DFT results

## Ag₂MgSiSe₄ (I-42m), (103) slab
r2SCAN results
γ_surf: 0.39 J/m2

## NdZn3V4O12 (Im-3), (211) surface
r2SCAN results
γ_surf: 1.23 J/m2

## intermetallic Ti₅Ru₆Al (Immm), (120) slab
r2SCAN results
γ_surf: 2.99 J/m2

## intermetallic Dy₂Au₃Ga₅ (Cmc2₁), (001) slab
r2SCAN results
γ_surf: 1.13 J/m2

## Zn₂GeSiAs₄ (I-4), (121) slab
r2SCAN+rVV10 results
γ_surf: 0.99 J/m2

## PrPd3Zn2 (P6/mmm), (10-11) surface
r2SCAN results
γ_surf: 1.39 J/m2

## intermetallic Ti₂MnFe₃ (P6₃/mmc), (11-21) slab
r2SCAN results
γ_surf: 2.51 J/m2

## Au₂(SeO₃)₂(SeO₄) (Cmc2₁), (201) slab
r2SCAN+rVV10 results
remark: may be polar
γ_surf: 0.67 J/m2

## intermetallic Pt₇Ag (Fm-3m), (311) slab
r2SCAN results
γ_surf: 1.88 J/m2

## intermetallic Ba₃Ag₄Sn₄ (Immm), (114) slab
r2SCAN results
γ_surf: 0.60 J/m2

## Ca₇Zn₂₄SnO₃₂ (calcium zinc tin oxide) (P1), (-111) slab
r2SCAN results
γ_surf: 0.76 J/m2

## intermetallic ZrNbTc₂ (Fm-3m), (331) slab
r2SCAN results
γ_surf: 2.80 J/m2

## LiZnN (lithium zinc nitride) (F-43m), (110) slab
r2SCAN results
γ_surf: 1.17 J/m2

## Ag₂SnTeS₂ (Imm2), (121) slab
r2SCAN+rVV10 results
remark: may be polar
γ_surf: 0.46 J/m2

## Rh₃B (rhodium boride) (Pnma), (001) slab
r2SCAN results
γ_surf: 2.14 J/m2

## BaIn2Sb4 (Pnma), (001) surface
r2SCAN+rVV10 results
γ_surf: 0.45 J/m2

## intermetallic Hf₅GaSn₃ (P6₃/mcm), (0001) slab
r2SCAN results
γ_surf: 1.68 J/m2

## InAlN2 (P3m1), (10-13) surface
r2SCAN results
remark: may be polar
γ_surf: 1.93 J/m2

## Sc4SiS2 (Cmcm), (023) surface
r2SCAN+rVV10 results
γ_surf: 1.27 J/m2

## Cu2HgSiTeS3 (Cm), (11-1) surface
r2SCAN results
γ_surf: 0.33 J/m2

## rock-salt indium(II) telluride, (311) slab
RPBE results
remark: perhaps lowered by a distortion
γ_surf: 0.11 J/m2

## Y₃CuSiS₇ (P6₃), (30-31) slab
r2SCAN results
γ_surf: 0.75 J/m2

## intermetallic Zr₄TaAl₃ (I4/mcm), (101) slab
r2SCAN results
γ_surf: 1.99 J/m2

## Cs5P2I (I4/mcm), (114) surface
r2SCAN+rVV10 results
remark: perhaps lowered by a distortion
γ_surf: 0.26 J/m2

## TlSnTe₂ (thallium tin telluride) (P-3m1), (01-11) slab
r2SCAN+rVV10 results
γ_surf: 0.37 J/m2

## MnFeSn4 (I422), (110) surface
r2SCAN results
γ_surf: 0.71 J/m2

## Co₃Si (cobalt silicide) (P6₃/mmc), (10-10) slab
r2SCAN results
γ_surf: 1.77 J/m2

## Pb16Zn4Ti4Nb7AsO48 (Cm), (010) surface
r2SCAN results
γ_surf: 0.79 J/m2

## Ti₅GaSb₂ (titanium gallium antimonide) (I4/mcm), (211) slab
r2SCAN results
γ_surf: 1.77 J/m2

## Ti12Sn3SiO32 (C2), (010) surface
r2SCAN results
γ_surf: 1.22 J/m2

## As8Te3 (R-3m), (0001) surface
r2SCAN+rVV10 results
γ_surf: 0.21 J/m2

## Ni4B3 (Pnma), (100) surface, no spin
r2SCAN results
γ_surf: 2.53 J/m2